Computed values

Calculations on Pt2Co3Fe (space group Cmmm, #65) with DFT (r2SCAN) yield a volume of 12.8 Å³/atom.
With r2SCAN+rVV10, we obtain for Ba9As6O25 (space group P1, #1) a density of 5.65 g/cm³, an energy above competing phases of 36 meV/atom and a cohesive energy of 5.23 eV/atom.
With DFT (LDA), we obtain for cobalt monotelluride (space group P4/nmm, #129) a formation energy of -0.13 eV/atom. Experiment gives CoTe (NiAs type, P63/mmc) a formation enthalpy of -37.6 kJ/mol (298 K).
With a fit to the RPA's screening (on r2SCAN's bands), we obtain for disilicon dinitride oxide (space group Cmc21, #36) an inverse range of the screening of 1.39 Å⁻¹.